Simulation summary

Crystal & Space group & Case & Functional & Remark & Surface energy γ [J/m²] \\
\hline
ZrSnS3 (001) surface & #62 & - & r2SCAN & - & 0.1 \\
SrTa2H6 (111) surface & #9 & - & r2SCAN & - & 1.0 \\
CsFeSe2 (11-1) surface & #15 & - & r²SCAN+rVV10 & - & 0.4 \\
double perovskite Ca2FeOsO6 (10-1) surface & - & - & r²SCAN+U & - & 1.4 \\
YBiFeMoO7 (22-1) surface & #9 & - & r²SCAN+rVV10 & - & 1.0 \\
TaRhCu (011) surface & #63 & - & r2SCAN & - & 2.2 \\
Mn3Fe4Pd (113) surface & #69 & - & r2SCAN & - & 2.0 \\
Ti3BO (0001) surface & #166 & - & r2SCAN & - & 1.7 \\
ScRe2Os2B3C2 & P63/mmc & (0001) surface & r2SCAN & - & 3.3 \\
Ag2HgSnTe4 (001) surface & #121 & - & r²SCAN+rVV10 & - & 0.3 \\
Mn4Tl3As4 (001) surface & #139 & - & r2SCAN & - & 0.1 \\
Bi2Mg8Te5 (11-23) surface & #156 & - & r²SCAN+rVV10 & - & 0.6 \\
Be4BC2N (01-12) surface & #166 & - & r2SCAN & - & 0.8 \\
ordered Hg0.5Cd0.5O (01-12) surface & #166 & - & r²SCAN+rVV10 & - & 0.6 \\
La3Mg4Sb5O21 (111) surface & #1 & - & r2SCAN & - & 1.4 \\
Co2GeSi & P21 & (010) surface, no spin & r2SCAN & - & 1.7 \\
VTe & P4/nmm & (001) surface & r²SCAN+rVV10 & - & 0.2 \\
LuCoC (210) surface & #123 & - & r2SCAN & - & 1.8 \\
Ru2OBr2Cl4 (401) surface & #12 & - & r²SCAN+rVV10 & - & 0.2 \\
LaMoN3 (110) surface & #15 & - & PBEsol & - & 0.8 \\
PaTiN3 (021) surface & #62 & - & r2SCAN & - & 1.7 \\
TiMnH (02-21) surface & #146 & - & r2SCAN & - & 1.6 \\
PbPtSe (211) surface & #198 & - & r2SCAN & - & 0.7 \\
MgBe8C3N2 (105) surface & #119 & - & r2SCAN & may be polar & 1.5 \\
Fe6Ta4O19 (2-1-14) surface & #162 & - & r2SCAN & - & 1.0 \\
iron orthotantalate (100) surface & #26 & - & r2SCAN & - & 0.2 \\
Y12MnCo4Pb (100) surface & #71 & - & r2SCAN & - & 1.1 \\
MnCo2Ga5 (11-23) surface & #166 & - & r2SCAN & - & 1.2 \\
BaMnO2 & I-42d & (102) surface & r2SCAN & - & 0.7 \\
Zr6Pb3C2O & P63/mcm & (10-12) surface & r2SCAN & - & 1.3 \\
Ti2Pd2In (111) surface & #127 & - & r2SCAN & perhaps lowered by a distortion & 1.6 \\
Li5MgMn2N3S (001) surface & #7 & - & r2SCAN & perhaps lowered by a distortion & 1.1 \\